Calculated properties

GaCoCuO4 [Imma], point defect Mn_Co, substitution level 1/4 by PBEsol (remark: not the ground state) => density of states within about 0.4 eV of the Fermi level 0.549 states/eV per atom, spin polarisation near the Fermi level 5.43 %, net spin moment of the cell 10.67 μB, largest spin moment on one atom 3.027 μB